GaP [F-43m], Mg on Ga's site at the P core of the 30° Shockley partial, Burgers vector 1/6⟨112⟩, line along ⟨110⟩, glide plane (111), core structure: glide set, with its core atoms paired along the line, one defect per 15.4 Å of line by HSE06 on r2SCAN geometries (remark: the same calculation in r2SCAN missed its lab check in Si; includes the potential of a charged line, which depends on the cell) → dislocation binding energy for a Fermi level 0.36 eV above the valence band maximum, positive if attractive 0.69 eV, dislocation binding energy for a Fermi level 1.34 eV above the valence band maximum, positive if attractive 0.69 eV
bare Cu(111) slab, C atom (bonded to H, 2 C and Ir; one of 5 alike) of intact adsorbed (1,3-cyclohexadiene)(methylcyclopentadienyl)iridium, surface coverage 0.67 nm⁻² by r2SCAN+rVV10 (remark: partly dissociated, with a bond stretched by over 18%) → C-H bond distance 1.09 Å, minimum C–C bond length 1.44 Å, d_max(C–C) 1.51 Å, C-Ir bond distance 2.16 Å, z coordinate relative to the highest non-hydrogen atom of the slab without adsorbate 3.6 Å
amorphous Ga-Zn mixed oxide with a molar Ga-to-Zn ratio of 1:1, Zn atom (with a share of the trapped electrons; neighbours O at 1.97, 2.03 and 2.09 Å; nearest metal Ga at 2.43 Å; 1.87 Å from the defect) at an O vacancy with one H 2.8 Å away (charge -1; as H on metal; the missing O was bonded to 2 Ga and 1 Zn; the metals nearest to the vacant site are Ga at 1.5 Å, Zn at 1.9 Å, Ga at 2.1 Å, Zn at 3.3 Å and Ga at 3.4 Å) by LAK on r2SCAN geometries (remark: such values missed their lab check; a learned potential made the glass; metals trap two of the electrons) → ⁶⁷Zn quadrupole coupling constant (C_Q) -22.2 MHz, asymmetry parameter η of the electric field gradient tensor 0.81
B_Ni defect 1.4 Å beneath the Al-terminated (100) surface of NiAl, boron relaxes away from the ideal site by r2SCAN+rVV10 on rescaled rev-vdW-DF2 geometries (remark: the same calculation in rev-vdW-DF2 missed its lab check on pure metals; the clean slab may be magnetic) → E_sub (B from BH3(g) − 3/2 H2(g), Ni to FM bulk Ni) 0.07 eV
dissociation of adsorbed Co(CH2CHCH2)(CO)3 into adsorbed Co(CH2CHCH)(CO)3 and adsorbed H on the Si-terminated (111) surface of CoSi2 precovered with 8.1 H per nm², 1.49 nm² of surface per periodic cell by harmonic transition-state theory on rev-vdW-DF2 (remark: this method missed its lab check on clean surfaces' barriers; the layer has a lower arrangement that the search missed; the barrier may be far too high, as the path may not begin at the reactant's lowest pose; may be too fast, as any rise to the separated fragments isn't counted) → log10 k_fwd (s⁻¹) at 200 °C 4.7, log10 k_fwd (s⁻¹) at 300 °C 6.3, log10 k_fwd (s⁻¹) at 400 °C 7.4
4H-SiC(11-20):H surface, reaction AlCH3(g) + H* → AlH(CH3)* (insertion in a surface bond) at a surface Si atom, calculated in a cell of 1.07 square nanometers by r2SCAN+rVV10 → saddle-point distance R(Al···Si) of the bond formed in the reaction 2.42 Å, saddle-point distance R(Al···H) of the bond formed in the reaction 1.71 Å, TS bond length of the scissile Si-H bond 1.88 Å, TS imaginary frequency (lower bound) 252 1/cm
a-In–Ga–Zn–O with cation ratio In:Ga:Zn = 1:2:1, O atom (neighbours Zn at 1.99 Å (which has 4 O), In at 2.16 Å (6 O), Ga at 2.18 Å (5 O), In at 2.23 Å (6 O)), pristine structure from quench run 5, 1 eV line broadening, absolute energy scale set by the measured peak of ZnO by r2SCAN with a full core hole (remark: such values missed their lab check; a learned potential made the glass) → O K-edge XANES onset energy at σ = 0.25 Mb 531.70 eV, normalized first moment of the O K-edge XAS spectrum over 528–548 eV 538.12 eV, X-ray absorption peak energy E_p (O K edge, 1st of 2 peaks) 533.9 eV, O K-edge absorption peak energy (2nd of 2 peaks) 538.3 eV
zircon-type hafnium(IV) silicate, Sb_i defect, lowest-energy state along the hop path by HSE (remark: a rival form or path lies close; not checked against measurements) → relaxation volume in charge state +3 with the Fermi level at the valence band maximum 24.7 Å3, Ω_rel for q = +3 with E_F at the conduction-band minimum 36.5 Å3
a-In–Ga–Zn–O with cation ratio In:Ga:Zn = 5:1:6, O atom (neighbours Zn at 2.00 Å (which has 4 O), Zn at 2.03 Å (4 O), In at 2.18 Å (6 O), In at 2.40 Å (6 O)), pristine structure from quench run 6, 1 eV line broadening, absolute energy scale set by the measured peak of ZnO by LAK with a full core hole on r2SCAN geometries (remark: not checked against measurements; a learned potential made the glass) → O K-edge absorption cross section at the 1st of 3 peaks 1.27 Mb, O K-edge XAS peak cross-section (peak 2 of 3) 0.71 Mb, σ_abs at the 3rd of 3 O K-edge peaks 0.36 Mb
a Si dangling bond (backed by two Si and one O) with B in place of the Si near the interface of HfSiO4 on Si(001), 0.7 Å into the Si from interface 1, the upper (001) face of Si against HfSiO4 by r²SCAN (remark: one site in one model; a metastable level in HSE06; a nearby site is lower; a lower state of another sort isn't counted; includes a wider rearrangement of the stack; the carrier is trapped on other atoms nearby; the same calculation in HSE06 missed its lab check) → +1/0 CTL with respect to the VBM of Si 0.44 eV
a-In–Ga–Zn–O with cation ratio In:Ga:Zn = 1:1:4, Zn atom (bonded to 3 O; to 4 O without the defect; 1.82 Å from the defect) at an O vacancy (charge 0; the missing O was bonded to 4 Zn; nearest metals Zn at 1.6 Å, Zn at 1.7 Å, Zn at 1.8 Å, Zn at 1.8 Å and Ga at 3.5 Å) by r²SCAN (remark: such values missed their lab check; a learned potential made the glass) → ⁶⁷Zn quadrupole coupling constant (C_Q) 15.1 MHz, asymmetry parameter η of the electric field gradient tensor 0.87
bare α-Al2O3(1-102), ordered monolayer of the carboxylic acid C9H18O2 (R-COOH → RCOO* + H*, R = octyl, H* on a surface anion), 4.11 molecules per nm², 1 per cell by BEEF-vdW on rev-vdW-DF2 geometries (remark: this kind of calculation missed its lab check; such changes were mostly too negative) → vacuum level shift ΔE_vac on coating, excluding band bending -1.36 eV
amorphous In-Zn mixed oxide with a molar In-to-Zn ratio of 5:1, H atom (of a hydroxyl; nearest O at 0.971 and 2.45 Å; its O has In at 2.24 Å (which has 6 O), In at 2.37 Å (6 O), In at 2.46 Å (6 O)) at interstitial H (charge +1; as a hydroxyl; nearest metals In at 2.7 Å, Zn at 2.7 Å, In at 2.8 Å, In at 2.9 Å and In at 3.2 Å) by LAK on r2SCAN geometries (remark: such values missed their lab check, which had only other elements; a learned potential made the glass; includes a lasting rearrangement of the glass) → nuclear quadrupole coupling constant C_Q of ²H 0.292 MHz, asymmetry parameter η of the electric field gradient tensor 0.02
Al(CH3CH(CH2)CH3)Cl2 adsorbed on Al/Cu-terminated η2-CuAl(001) (axes b < c < a) by rev-vdW-DF2 → minimum bond length from adsorbed-species aluminum to surface copper 2.37 Å, shortest bond between an Al atom of the adsorbate and an Al atom of the surface 3.03 Å, minimum bond length from adsorbed-species chlorine to surface aluminum 2.38 Å, Al-C bond length of the adsorbed species 1.97 Å, longest C-C bond length in the adsorbate 1.54 Å, Al-Cl bond length of the adsorbed species 2.35 Å
periclase (magnesium monoxide), B_Mg-Na_Mg complex, charge -1, spin 1/2, about Cs symmetry, nucleus: O with 1 B at 1.57 Å and 5 Mg at 2.08 to 2.32 Å, 1.57 Å from the atom with the most spin by HSE → ¹⁷O A_iso -67.4 MHz, anisotropic ¹⁷O hyperfine coupling constant b (A∥ = a + 2b) -5.53 MHz, quadrupolar coupling constant χ of oxygen-17 -4.22 MHz, η_Q 0.10, spin-up minus spin-down electron count in the atom's Voronoi cell 0.043 electrons, local s-channel spin population (PAW-sphere projection) 0.007 electrons
a-In–Ga–Zn–O with cation ratio In:Ga:Zn = 1:3:6, Zn atom (bonded to 3 O; to 5 O without the defect; 2.56 Å from the defect) at an O vacancy (charge +2; the missing O was bonded to 1 Ga and 3 Zn; nearest metals Zn at 2.2 Å, Ga at 2.3 Å, Zn at 2.5 Å, Zn at 2.6 Å and Ga at 3.1 Å) by LAK on r2SCAN geometries (remark: such values missed their lab check; a learned potential made the glass; includes a lasting rearrangement of the glass) → ⁶⁷Zn quadrupole coupling constant (C_Q) 40.3 MHz
Ru(0001) surface with a 1/4 ML p(2×2) oxygen adlayer in hcp hollow sites, C atom (bonded to 3 H and Zn; one of 2 alike) of intact adsorbed ZnMe2, surface coverage 0.99 nm⁻² by RPBE ΔSCF on r2SCAN+rVV10 geometries (remark: not checked against measurements; at best metastable, as a reacted form is lower) → ΔBE C 1s + φ (ref. C bonded to 3 H and Zn in gaseous ZnMe2, φ of the adsorbate-free surface) -1.67 eV
interstitial oxygen near the interface of SiO2 on Si3N4, host a-Si3N4, depth from interface 2: 1.5 Å, bonded neighbors: 3 Si at q = +2, 2 Si at q = -2 by HSE (remark: one site in one model; includes a wider rearrangement of the stack; the defect moves or rebonds away from this site; this method missed its lab check) → U_eff = E(q+1) + E(q−1) − 2E(q) at q = +1 0.39 eV
the reaction Ti(CH3)2Cp2* → Ti(CH2)(CH3)Cp2* + H* on Si-terminated C54-TiSi2(111) precovered with 17.6 Ti per nm², 1.82 nm² cell by harmonic transition-state theory on r2SCAN+rVV10//rev-vdW-DF2 (remark: the same calculation in rev-vdW-DF2 missed its lab check on clean surfaces' barriers; the program warned about an electronic state; it may split as it lands; may be too fast, as any rise to the separated fragments isn't counted) → log10 k_fwd (s⁻¹) at 200 °C 10.7, log10 k_fwd (s⁻¹) at 300 °C 11.1, log10 k_fwd (s⁻¹) at 400 °C 11.4
t-hafnium dioxide, Er_Hf defect by r2SCAN with HSE06 band edges (remark: this method missed its lab check) → maximum stable charge state, q_max 1 e, q_min (lowest stable charge state) -1 e
amorphous Ga-Zn oxide (Ga:Zn = 2:1), Ga atom (with a share of the trapped electrons; neighbours O at 1.89, 1.91 and 1.97 Å; nearest metal Ga at 2.53 Å; 3.12 Å from the defect) at an O vacancy holding one H (charge -1; as H on metal; the missing O was bonded to 2 Ga and 1 Zn; nearest metals Ga at 1.8 Å, Ga at 1.9 Å, Ga at 3.1 Å, Ga at 3.1 Å and Zn at 3.3 Å) by HSE06 on r2SCAN geometries (remark: such values missed their lab check; a learned potential made the glass; metals trap two of the electrons) → ⁷¹Ga C_Q -21.1 MHz, asymmetry parameter η of the electric field gradient tensor 0.33
a single In adatom on Al(110) by transition-state theory on PBEsol with r2SCAN+rVV10's prefactor (remark: the same calculation in r2SCAN+rVV10 missed its lab check on barriers) → Γ_hop per path in the second easiest direction at 25 °C 1.4 s⁻¹, Γ_hop per path in the second easiest direction at 100 °C 370 s⁻¹, Γ_hop per path in the second easiest direction at 250 °C 220000 s⁻¹, Γ_hop per path in the second easiest direction at 400 °C 7.6e+06 s⁻¹
diamond cubic elemental silicon [Fd-3m], Al_Si-Au_Si complex, most stable configuration of each charge state by HSE (remark: the spin is unsure) → relaxation volume ΔV_rel of the 0 charge state 7.9 Å3, dE_f/dε for biaxial strain in the (001) plane, tension positive, q = 0 -61 meV/%, strain sensitivity of the defect formation energy under [110] uniaxial tensile stress, signed minimum over orientations (q = 0) -65 meV/%, dE_f/dε for uniaxial stress ∥ [110] (ε > 0 in tension, q = 0, max. over orientations) 8 meV/%
zinc-blende GaAs [F-43m], Mg on Ga's site next to a vacancy of As, charge -2, atom: Ga with 3 As at 2.51 to 2.63 Å and 1 Mg at 2.89 Å, 2.0 Å from the defect by r2SCAN ΔSCF (remark: such values missed their lab check, which had only other elements; one k-point can split like atoms by about 0.3 eV) → Ga 2p core-level binding energy shift from the defect-free crystal -1.14 eV, initial-state contribution to the Ga 2p core-level shift relative to the perfect crystal -1.09 eV, core-hole screening component of the gallium 2p XPS chemical shift vs. the defect-free crystal -0.05 eV